First-principles data

Task: estimate the transition-state theory on optB88-vdW//r2SCAN+rVV10 (no better than guessing on published processes) result for the initial uptake of HfCl4 after the inhibitor acetylacetone (enol) (100 Pa; a full layer wherever it stays) on bare Cu(111) versus amorphous SiO2 with 4.1 OH per nm² (precursor at 10 Pa) (remark: r2SCAN+rVV10 missed its lab check on sticking probabilities; first steps on ideal surfaces, not a film's selectivity; one patch of a glass that a learned potential made; the limits are for a further step that takes 1 s or no time; the slab has a lower form; this approach missed its lab check on selectivity; uptake on Cu(111) may be too high).
Answer: lower limit of log10 of the uptake rate on Cu(111) over that on SiO2 (150 °C) -8.1, lower limit of log10 of the uptake rate on Cu(111) over that on SiO2 (250 °C) -9.6, lower limit of log10 of the uptake rate on Cu(111) over that on SiO2 (350 °C) -10.5, upper limit of log10 of the uptake rate on Cu(111) over that on SiO2 (150 °C) 0.0, upper limit of log10 of the uptake rate on Cu(111) over that on SiO2 (250 °C) 0.0 and upper limit of log10 of the uptake rate on Cu(111) over that on SiO2 (350 °C) 0.0